Q: What does vdW-DF2 give for a neutral H interstitial in Al8P7As (Pm) (32-atom cell, from the pure elements) (remark: doubtful: it includes the strain energy of another functional's geometry)?
A: The E_f is 2.42 eV.